When SiH3 adsorbed on bare Mo(110) (coverage 0.89 per nm², intact) is calculated with rev-vdW-DF2 (remark: the same calculation in r2SCAN+rVV10 missed its lab check; at best metastable, as a reacted form is lower in r2SCAN+rVV10), the Ead (negative values indicate attraction to the surface) is -3.79 eV.
We ran rev-vdW-DF2 on Hf(NH)_ad → HfN_ad + H_ad on the (100) facet of HfN terminated by both Hf and N (remark: this method puts whole depositions too far uphill; the program warned about an electronic state) and found that its reaction energy relative to isolated adsorbed species, without coadsorbate interactions is 0.05 eV.